Simulation summary

## AgCuS in Pnma, p-type carriers
r²SCAN+SOC results
remark: The undoped crystal's own electrons and holes change the coefficient by 10 μV/K or more up to 10¹⁸ per cm³ at 600 K and up to 10¹⁹ at 900 K, and the second set's often at heavier doping and lower temperature too. Those values, of which some even have their sign reversed, hang on the gap, and on giving electrons and holes the same relaxation time. r2SCAN usually makes a gap too narrow. HSE06 gives these bands a gap of 1.23 eV
maximum PF/τ at 300 K: 11 ×10¹⁰ W/(m K² s)
maximum PF/τ at 600 K: 35 ×10¹⁰ W/(m K² s)
maximum PF/τ at 900 K: 62 ×10¹⁰ W/(m K² s)